- monoclinic CoIrNi6Si8 (space group Pm): LAK density of electronic states g(E) within roughly 0.4 eV on either side of the Fermi level 0.265 states/eV per atom
- rhombohedral O6Pb2SnTi (space group R3m): PBEsol ΔE_f -1.91 eV/atom
- monoclinic Mg5O7Zn2 (space group C2/m), +3% (100) biaxial strain: rigid-ion Morse (force field) mean atomic volume 9.8 A^3/atom
- cubic CaIn (space group Pm-3m), under uniaxial strain of +1% in the [111] direction: PET-MAD-S 1.6 (machine-learned potential) strain energy 0.751 meV atom⁻¹, σ_uniaxial (tensile > 0) 0.825 GPa